compound, space group, case, method, remark, spin-summed Fermi surface area [Å⁻²], Fermi velocity averaged over the Fermi surface [×10⁵ m/s], "electronic density of states at the Fermi energy, N(EF) [states/(eV atom)]"
ε-dititanium nitride, -, -, r²SCAN+SOC, not checked against measurements, 23.7, 4.09, 0.454
dirhodium phosphide, Fm-3m, -, LAK, not checked against measurements, 31.8, 9.18, 0.304
ZrBe2, P6/mmm, -, RPBE, not checked against measurements; the lattice has imaginary phonons at 295 K in one or more functionals, 30.7, 4.38, 0.620
TiRe, Pm-3m, -, HSE06, not checked against measurements, 48.7, 8.41, 0.655
MgCu4In, F-43m, -, PBEsol, not checked against measurements, 35.5, 8.00, 0.448
CaCu5-type YCu5, -, -, r²SCAN+SOC, not checked against measurements, 31.5, 7.15, 0.426
SrAg2Ge2, I4/mmm, -, r²SCAN+SOC, not checked against measurements, 19.2, 9.10, 0.291
orthorhombic rhodium silicide, -, -, RPBE, not checked against measurements, 10.3, 3.35, 0.301
SrAg2Si2, I4/mmm, -, PBEsol, not checked against measurements, 20.2, 8.87, 0.280
γ-TiCu, -, -, r2SCAN, not checked against measurements, 27.2, 4.27, 0.591
C54 titanium digermanide, Fddd, a < b < c, RPBE, not checked against measurements, 21.1, 6.55, 0.375
dinickel boride, I4/mcm, -, r²SCAN+SOC, not checked against measurements, 39.3, 4.03, 0.571
L21 Ni2ScAl, -, -, TASK, not checked against measurements, 34.0, 5.78, 0.499
L12 TiIr3, -, -, HSE06, not checked against measurements, 32.4, 7.39, 0.453
B2 ScAl, Pm-3m, -, r2SCAN, not checked against measurements, 15.5, 5.40, 0.357
Ta2AlC MAX phase, P63/mmc, -, HSE06, not checked against measurements, 22.0, 7.99, 0.274